According to MGGAC, InPO4 (space group I-4) (remark: doubtful) has a harmonic mean of the directional hole effective masses of 5.095 mₑ.

At the DFT (r2SCAN) level, PbSnTl2Br6 (space group R3) shows a harmonic mean of the directional hole effective masses of 0.389 mₑ.

According to DFT (PBEsol), Ba3O2S (space group P-3m1) has a harmonic mean of the directional hole effective masses of 0.852 mₑ, a G_VRH of 30.35 GPa, a Young's modulus (Voigt–Reuss–Hill average) of 78.54 GPa, an elastic stiffness c11 of 98.55 GPa and an elastic stiffness c12 of 47.10 GPa.

According to hybrid DFT (HSE06), Na5HBr3F (space group Cm) (remark: doubtful) has a harmonic mean of the directional hole effective masses of 3.809 mₑ.